* Si-terminated fluorite NiSi2(111) under a thin melt-quenched Ta layer, overlayer of 26 atoms/nm², averaged over 2 samples, substrate cut with its top layer 0.78 Å above the next (Ni) layer, surface cell area 151 Å²: DFT (r2SCAN) (remark: not checked against measurements; a learned potential made the layer; so thin a layer can crystallize, which makes the result depend on the cell) fraction of reflected electrons with conserved in-plane wavevector 0.53, interband reflection probability of electrons 0.37
* orthorhombic ZrO$_2$ (Pca2$_1$), Pt on the Zr site ($\mathrm{Pt_{Zr}}$): r2SCAN with HSE06 band edges lowest charge state that is stable -4 e
* the reaction SiH3I* → SiH3* + I* on Si-terminated tetragonal WSi2(112): RPBE//rev-vdW-DF2 (remark: not checked against measurements) reaction energy at infinite separation of the adsorbed species -1.38 eV
* methylated a-SiO$_2$ slab modeling SiOCH, bearing 2.8 Si-CH$_3$ groups and 1.4 OH groups per nm², reaction O-H* + Ru(EtCp)2 → O-Ru(EtCp)* + EtCpH (Ru(EtCp)2 = bis(ethylcyclopentadienyl)ruthenium) at a full inhibitor layer of butyltrihydroxysilane (bound by Si(nBu)(OH)3 → SiC4H11O3* + H*; 2.8 per nm²), 1.45 nm² supercell: r2SCAN+rVV10 (remark: one patch of a glass that a learned potential made; the slab may have a lower form) H–C distance between the reacting atoms in the transition state 1.49 Å, Ru–O distance between the reacting atoms in the transition state 2.23 Å, O–H distance between the reacting atoms in the transition state 1.21 Å, TS Ru–C distance (reacting, shortest of 5) 2.44 Å, longest reacting Ru–C bond distance in the transition-state structure, of 5 3.64 Å
* cubic InAs (F$\bar{4}$3m), under uniaxial tension along [100], all other stress components relaxed: DFT (r2SCAN) lateral strain ε$_{lat}$ normal to the plane containing the load axis and [010] at 15% longitudinal tensile strain -4.2 %, lateral strain ε$_{lat}$ normal to the plane containing the load axis and [010] at 17.5% longitudinal tensile strain -4.7 %, lateral strain ε$_{lat}$ normal to the plane containing the load axis and [010] at 20% longitudinal tensile strain -5.1 %, lateral strain ε$_{lat}$ normal to the plane containing the load axis and [010] at 22.5% longitudinal tensile strain -5.6 %, lateral strain ε$_{lat}$ normal to the plane containing the load axis and [010] at 25% longitudinal tensile strain -6.0 %, lateral strain ε$_{lat}$ normal to the plane containing the load axis and [010] at 27.5% longitudinal tensile strain -6.5 %
* amorphous InGaZnO$_4$ with a surface OH density of 6.9 nm⁻², reaction O-H* + BCl3 → O-BCl2* + HCl (first ligand exchange), 1.16 nm² supercell: HSE06-D3(BJ)//r2SCAN+rVV10 (remark: not checked against measurements; includes a rearrangement of the surface; one patch of a glass that a learned potential made; other bonds change too) energy change on reactant adsorption (adsorbed minus separated) -2.44 eV
* reaction tmeda* → CH3N(CH3)CH2CHN(CH3)CH3* + H* on Si-terminated NiSi2(111), tmeda: tetramethylethylenediamine: harmonic transition-state theory on RPBE//rev-vdW-DF2 (remark: the barrier may be too low, as DFT didn't follow the whole path) 300 °C reverse rate constant per site at unit coverages, log10(k/s⁻¹) 4.4, log10 of the reactive sticking coefficient at 300 °C -16.3
* aqueous-phase conversion of [Mn(HO$_2$)(H$_2$O)$_5$]⁺ to [Mn(HO$_2$)(OH)(H$_2$O)$_4$] with release of H⁺, ligand, in any protonation state: peroxide: PBE0-D3(BJ)/SMD//B3LYP-D4 with 12 explicit outer waters (remark: the same calculation in ωB97M-V/SMD missed its lab check; the method's mean absolute error on like measurements is 2.2 log units) dissociation constant (pKa, 25 °C) 7.4
* GaN in the NaCl (B1) structure with 12.5% silicon on the metal sites and compensating metal vacancies on 4.17% of them, fully relaxed, single Ga$_{40}$Si$_6$N$_{48}$ SQS: DFT (LDA) (remark: not checked against measurements) lattice parameter a 4.151 Å
* gas-phase reaction MoO(NH2)4 → MoO(NH2)3 + NH2: r2SCAN-D4//PBE0-D3(BJ) (remark: not checked against measurements) bond dissociation enthalpy at 298 K 216.6 kJ mol⁻¹
* YAG (Al$_5$Y$_3$O$_{12}$), C on the Y site ($\mathrm{C_{Y}}$): hybrid DFT (HSE06) (remark: this method missed its lab check on levels) spectral width of the emission at T = 300 K (h⁺ capture, initial q = 0) 1.17 eV
* zinc blende GeSi (F$\bar{4}$3m), Er on the Si site ($\mathrm{Er_{Si}}$), ordered structure, charge state -1, off-center Er, free-carrier scattering neglected, defect concentration 1 × 10²⁰ cm⁻³: r2SCAN + T-matrix and Boltzmann transport (remark: this method missed its lab check on dopants that give free carriers; the real, disordered material conducts heat much less well; rough, as an atom is too loosely held to be harmonic) avg. phonon-defect relaxation rate 1/τ$_{def}$ (f = 0.5 THz) 0.36 ns⁻¹, avg. phonon-defect relaxation rate 1/τ$_{def}$ (f = 1 THz) 390 ns⁻¹, avg. phonon-defect relaxation rate 1/τ$_{def}$ (f = 1.5 THz) 180 ns⁻¹, avg. phonon-defect relaxation rate 1/τ$_{def}$ (f = 2 THz) 59 ns⁻¹, avg. phonon-defect relaxation rate 1/τ$_{def}$ (f = 3 THz) 120 ns⁻¹, avg. phonon-defect relaxation rate 1/τ$_{def}$ (f = 4 THz) 110 ns⁻¹
* gas-phase dissociative electron attachment e⁻ + GeCl3(NHMe) → GeCl2(NHMe) + Cl⁻: ωB97M-V//ωB97X-D3(BJ) (remark: not checked against measurements) thermochemical onset at 0 K 0.25 eV
* otherwise H-terminated Si(001)-(2×1) with nonrebonded SB steps, reaction SiH2CH3* + H* → SiH2* + CH4(g) (elimination from an adsorbed fragment; the group's CH3 leaves with the other site's H) at two neighbouring atoms of a step's edge (Si-SiH2CH3 and Si-H), 4.73 nm² surface cell: rev-vdW-DF2//r2SCAN+rVV10 (remark: not checked against measurements) reaction energy to separated products at the most favourable site found 0.85 eV
* aqueous GeH$_3$-SiH$_3$ + OH⁻ reaction (Ge–Si cleavage, SiGe cluster model), direct mechanism with no adduct intermediate, 3 additional explicit waters, etchant concentration 1 mol/L: ωB97M-V/SMD//B3LYP-D4 (remark: this method missed its lab check; ωB97M-V's barriers for Ge and SiGe are far above those from measured etch rates) free energy of activation ΔG$_{act}$ (25 °C, max. rise from reactants or any prior minimum) 112.9 kJ mol⁻¹, log10 of the reaction rate per bond in 1/s from the Eyring equation at 25 °C with 1 M etchant -7.0, log k$_2$ (Eyring, per bond, k$_2$ in M⁻¹ s⁻¹, 25 °C, infinite dilution) -7.0
* CF$_2$ on the 2×1 Ge(100) surface, each dimer half OH- and half H-terminated, with the OH ends all on one side of the row, intact molecule, surface coverage 0.78 nm^-2: ωB97M-V//r2SCAN+rVV10 (remark: not checked against measurements; at best metastable, as a reacted form is lower in r2SCAN+rVV10) E$_{ads}$ (negative for stable adsorption) -0.37 eV
* aqueous-phase hydrolysis of the Si-O linkage by H$_3$O⁺ in the SiF$_3$-OSi(OSiH$_3$)$_3$ cluster representing SiO$_2$, 3 additional explicit H₂O, etchant at 1 mol L⁻¹, associative reaction path: PBE0-D3(BJ)/SMD//B3LYP-D4 (remark: this method missed its lab check; probably too high, as the hydronium must stay beside the bond) complexation free energy at 25 °C (reactant complex minus separated reactants) 37.7 kJ mol⁻¹, Gibbs free energy of the first transition state (Si-O bond formation) relative to the separated reactants at 25 °C 57.7 kJ mol⁻¹, Gibbs free energy of the first intermediate (adduct) relative to the separated reactants at 25 °C 47.6 kJ mol⁻¹, ΔG(IM2) relative to isolated reactants (adduct, T = 25 °C) 55.6 kJ mol⁻¹, TS3 free energy referenced to the free reactants (H transfer, 25 °C) 60.2 kJ mol⁻¹, ΔG(INT3, adduct) vs. separated reactants at 25 °C 55.6 kJ mol⁻¹
* amorphous 1:1:4 indium-gallium-zinc oxide, O atom (bonded to 1 In and 3 Zn; 3.14 Å from the defect) at an O vacancy holding one H (charge +1; as H on metal; the missing O was bonded to 1 In and 3 Zn; nearest metals Zn at 1.9 Å, Zn at 1.9 Å, Zn at 1.9 Å, In at 2.4 Å and Zn at 3.4 Å): DFT (r2SCAN) (remark: such values missed their lab check; a learned potential made the glass) ¹⁷O C_Q 2.13 MHz, electric-field-gradient (EFG) asymmetry η 0.66
* wurtzite AlN co-doped with Ca (8.33% of cation sites) and Ti (8.33% of cation sites), (0001) monodomain film, in-plane biaxial strain -3%, a single quasi-random Al$_{40}$Ca$_4$Ti$_4$N$_{48}$ configuration: DFT (LDA) (remark: not checked against measurements) piezoelectric coefficient e$_{33}$ 1.18 C m⁻², piezoelectric coefficient e$_{31}$ -0.72 C m⁻², piezoelectric coefficient e$_{15}$ -0.59 C m⁻², e$_{31}$,f -1.14 C m⁻²
* amorphous 2:2:1 indium-gallium-zinc oxide, In atom (bonded to 6 O; 3.43 Å from the defect) at interstitial H (charge -1; as H on metal; nearest metals In at 1.8 Å, In at 1.9 Å, Ga at 2.7 Å, Ga at 3.2 Å and In at 3.4 Å): DFT (r2SCAN) (remark: such values missed their lab check, which had only other elements; a learned potential made the glass; usually not the lowest form at this charge) ¹¹⁵In NQCC (C_Q) -57 MHz, electric-field-gradient (EFG) asymmetry η 0.73
* non-crystalline Si$_3$N$_4$ with 4.3 surface NH$_2$ and 4.3 surface NH per square nanometer, reaction N-H* + SiMe2(C2H4CF3)(NMe2) → N-SiMe2(C2H4CF3)* + HNMe2 (SiMe2(C2H4CF3)(NMe2) = (dimethylamino)dimethyl(3,3,3-trifluoropropyl)silane), lateral cell area 1.16 nm², under 10 Pa of gas: transition-state theory on HSE06-D3(BJ)//r2SCAN+rVV10 (remark: r2SCAN+rVV10 missed its lab check on sticking probabilities; its edge-sharing tetrahedra may be unusually reactive; one patch of a glass that a learned potential made; the slab has a lower form) Arrhenius E$_a$ of the reaction from the adsorbed state at 250 °C 1.37 eV, log10 k$_{fwd}$ (k$_{fwd}$ in s⁻¹, adsorbed reactant) at 250 °C -2.2, log10 of the reverse rate constant in s⁻¹ at 250 °C -4.6, log10 of the reaction probability at 250 °C -13.3
* Pbcn Hf$_{0.5}$Zr$_{0.5}$O$_2$ (111) slab in vacuum (5 cation layers), indices defined for lattice constants 4.9, 5.7, 5.2 Å, hafnium and zirconium occupying alternate planes, double-sided adsorption with 2 H$_2$O per side in a 48 Å² cell: r2SCAN+rVV10 (remark: this method missed its lab check) surface energy per unit area (mean of both faces, relative to the crystal and free H2O at 0 K) 0.4 J/m², adsorption energy per H$_2$O relative to the bare film (negative if favorable) -1.903 eV
* amorphous In-Ga-Zn oxide (In:Ga:Zn = 3:1:1), O atom (bonded to 3 In and 1 Ga; 3.15 Å from the defect) at an O vacancy (charge +2; the missing O was bonded to 2 In and 1 Ga; nearest metals Ga at 1.9 Å, In at 2.2 Å, In at 2.2 Å, In at 3.4 Å and In at 3.8 Å): HSE06 on r2SCAN geometries (remark: such values missed their lab check; a learned potential made the glass; includes a lasting rearrangement of the glass) ¹⁷O C_Q -3.86 MHz
* Al(hfac) adsorbed on Rh(211), hfac: hexafluoroacetylacetonate: rev-vdW-DF2 shortest interfacial Al–Rh bond, adsorbate Al to surface Rh 2.40 Å, shortest interfacial C–Rh bond, adsorbate C to surface Rh 2.11 Å, Al–O bond distance in the adsorbate 1.82 Å, O–C bond distance in the adsorbate 1.34 Å, maximum C-C bond length within the adsorbate 1.53 Å, d$_{max}$(C-F) within the adsorbate 1.37 Å
* Co(CO)$_4$ adsorbed on the Al/Co termination of CoAl(110): detailed balance with unit sticking on r2SCAN+rVV10//rev-vdW-DF2 (remark: the same calculation in rev-vdW-DF2 missed its lab check on binding energies; some starts fell apart, so it may be short-lived; the slab's lower magnetic state isn't used) log10 of the rate constant for desorption in s⁻¹ at 200 °C -24.0, log10 of the rate constant for desorption in s⁻¹ at 300 °C -16.6, log10 of the rate constant for desorption in s⁻¹ at 400 °C -11.4
* amorphous 1:1:2 indium-gallium-zinc oxide, Ga atom (bonded to 4 O at 1.80 to 1.88 Å), pristine, quenched model 4: DFT (r2SCAN) (remark: such values missed their lab check; a learned potential made the glass) C_Q (e²qQ/h) of ⁷¹Ga -13.7 MHz, electric-field-gradient (EFG) asymmetry η 0.83
* Ir(C2H4)2Cp/(CH3)2NNH2 thermal ALD process for Ir on Ir(111), doses: 10 Pa for 2 s then 100 Pa for 10 s, with 5 s purges: a mean-field microkinetic model on r2SCAN+rVV10//rev-vdW-DF2 (worse than guessing on published processes) (remark: this model missed its lab check; the model has no sink for the precursor's carbon, so any that stays limits growth; no growth of Ir, with solid C favoured; that may be false, as this functional puts deposition too far uphill) net Ir atom uptake per ALD cycle at 100 °C 0.00 atoms/nm², net Ir atom uptake per ALD cycle at 300 °C 0.00 atoms/nm², net Ir atom uptake per ALD cycle at 400 °C 0.00 atoms/nm²
* amorphous TiO$_2$ with 4.1 OH/nm², reaction MoCl5 → MoCl4* + Cl* at a full inhibitor layer of butanethiol (bound by BuSH + OH* → C4H9S* + H2O; 2.7 per nm²), less one molecule per cell,, lateral cell area 1.46 nm², under 10 Pa of gas: transition-state theory on HSE06-D3(BJ)//r2SCAN+rVV10 (remark: not checked against measurements; from a constrained structure, not a true saddle; one patch of a glass that a learned potential made; the product can fall back, so it assumes a further step that takes 1 s; the top may be a constrained point on the way into the layer; with estimated vibrations) log10 of the site-normalised net rate (s⁻¹) at 250 °C, parallel reactions not considered -0.6, log10 of the site-normalised net rate (s⁻¹) at 400 °C, parallel reactions not considered -0.9, log10 of the site-normalised net rate (s⁻¹) at 550 °C, parallel reactions not considered -3.1
* unmodified Cu$_2$O (111) surface, ordered monolayer of the thiol C2H6S (R-SH → RS* + H*, R = ethyl, H* on a surface anion), 4.84 × 10¹⁴ molecules/cm², 3 per cell: rev-vdW-DF2 (remark: not checked against measurements; a non-stoichiometric surface may be more stable; the molecules pull a cation off the surface, and may etch it) average reaction energy per adsorbate (uncoated surface and gas as reference, negative = favourable) -1.81 eV, reaction energy per unit area relative to the uncoated surface and gas-phase molecules (negative = favorable) -8.7 eV/nm²
* amorphous 5:1:3 indium-gallium-zinc oxide, In atom (neighbours O at 2.11, 2.11, 2.12, 2.14 and 2.15 Å; nearest metal Ga at 3.05 Å; 4.4 Å from the defect) at an O vacancy (charge +1; the missing O was bonded to 3 In and 1 Zn; nearest metals Zn at 1.8 Å, In at 2.1 Å, In at 2.2 Å, In at 2.8 Å and Zn at 3.0 Å): LAK on r2SCAN geometries (remark: a learned potential made the glass; it may ionize in a larger cell; this form is never the stable one in HSE06) N$_s$↑ − N$_s$↓ in the atom's PAW sphere 0.007 electrons, p-projected spin density integrated over the atomic PAW sphere 0.004 electrons, on-site d spin population (PAW sphere) 0.001 electrons
* cubic GaP (F$\bar{4}$3m), intrinsic SF on (111), 2% in-plane biaxial tension (strain), periodic images 44 Å apart: TASK on r2SCAN geometries (remark: not checked against measurements; a shift away from the gap comes only from the repetition) computed decrease in band gap 0.131 eV, ΔE$_v$ relative to the perfect crystal -0.010 eV, E$_{CBM}$ − E$_{CBM}$(perfect crystal) -0.141 eV
* polar orthorhombic (Pca21) HfO$_2$ with Zr on 75% of the cation sites, unstressed, one Zr$_{24}$Hf$_8$O$_{64}$ SQS, uniform polarization inversion, polar → tetragonal → reversed polar: HSE06 on r2SCAN+rVV10 geometries (remark: not checked against measurements) energy barrier for polarization reversal 49.8 meV per formula unit